| Crystal | Symmetry | System | Theory | Calculated band gap [eV] |
|---|---|---|---|---|
| IrK₂O₄ (001) surface | C2/m, no. 12 | 5.8 Å slab | DFT-HSE06 | 1.36 |